DFT results

Bi2In2Au5Co (P3m1, no. 156), pressurized to 0.5 GPa | PBEsol | volume per atom 21 Å³/atom
Fe3CoTa4 (I4/mmm, no. 139) | PBEsol+DMFT | computed energy band gap 0.0 eV